When the (001) surface of K3SbS4 [I-43m] (11.5 Å film) is calculated with PW91, the electron affinity is 3.29 eV.
When the (0 0 1) surface of maslovite (PtBiTe) (thickness t = 10.1 Å) is calculated with optB88-vdW (remark: doubtful: it includes the strain energy of another functional's geometry), the surface energy is 0.58 J/m².
We ran DFT-PBE on an ordered Ga$_{0.5}$Al$_{0.5}$As$_{0.5}$Sb$_{0.5}$(11$\bar{2}$0) slab [P3m1] (thickness t = 6.3 Å) and found that its computed smallest direct gap is 0.950 eV.
When Sn on the In site in Pt$_8$In$_2$As [P4/mmm] (1 out of 8) is calculated with DFT (r2SCAN), the lattice constant a is 4.012 Å, the lattice constant c is 11.20 Å, the mean distance from the doped site to its 12 nearest neighbours is 2.846 Å and the change in volume per atom is 0.051 %.
When LiB$_4$Ge [Pmmm] is calculated with DFT (LDA), the density of states within about 0.4 eV of the Fermi level is 0.265 states/eV per atom.
When the (110) surface of fcc Ir [Fm-3m] (8.2 Å film) is calculated with PET-MAD-S 1.6 (machine-learned potential), the surface energy is 2.92 J/m².
We ran DFT-PBEsol on an ordered Ga$_{0.2}$Al$_{0.8}$As(1 0 0) slab [Imm2] (thickness t = 6.0 Å) and found that its surface energy is 0.84 J/m².
When AuGaAl [I-4m2] (under +4.5% of biaxial strain in the (001) plane) is calculated with DFT-PBEsol, the lattice constant a is 4.450 Å.
When a two-dimensional crystal of claudetite I (arsenic trioxide) (2-layer slab) is calculated with HSE06@PBE, the ionization potential is 6.86 eV.
We ran DFT-PBE on a NbW$_2$CrP$_2$(1 1 0) slab [P4mm] (thickness t = 4.5 Å) (remark: doubtful) and found that its work function is 4.60 eV.
We ran hybrid DFT (HSE06) on a neutral O vacancy in a sheet of HfO2 (36-atom cell) (remark: doubtful) and found that its ionization potential is 5.20 eV.
When a CoFe(1 0 0) slab [C2/m] (thickness t = 12.7 Å) is calculated with MACE-MPA-0 (machine-learned potential), the surface energy is 2.61 J/m².
When a WTeO$_6$(10$\bar{1}$0) slab [R$\bar{3}$] (thickness t = 5.9 Å) is calculated with HSEsol, the computed smallest direct gap is 3.479 eV.
When a neutral O vacancy in α-cristobalite SiO2 [P41212] (24-atom cell, Si-rich) is calculated with DFT-PBE, the defect formation energy is 0.87 eV.
We ran DFT-PBEsol on Be$_3$ZnS$_2$Se$_2$ [R3m] and found that its lattice constant a is 3.612 Å, its lattice constant c is 35.69 Å, its density is 3.885 g/cm³, its mean distance to the nearest neighbour is 2.163 Å and its shortest distance between two atoms is 2.086 Å.
When a two-dimensional crystal of Sn$_2$GeSe$_6$ [R$\bar{3}$] (2-layer slab) is calculated with DFT (LDA), the computed smallest direct gap is 0.441 eV.